Simulation summary

Within hybrid DFT (HSE06), NbV2Au9 in P-3m1 (remark: doubtful: the cell and its end members may not have kept one structure) is found to have an enthalpy of mixing ΔH_mix from the Pm-3m end members VAu3 and NbAu3 of -41.12 meV/atom.